Simulation summary

| Compound | Space group | Method | Result |
|---|---|---|---|
| AgCd2AlS4 | Ama2, No. 40 | r²SCAN | volume 23.3 Å³ per atom |
| Ba3W2N6 | I4/mmm, No. 139 | vdW-DF-cx | density of states within about 0.4 eV of the Fermi level 0.142 states/eV per atom |